Calculated properties

We ran r²SCAN on ErTmAu2 [Fm-3m] and found that its atomic volume is 22.0 Å3/atom.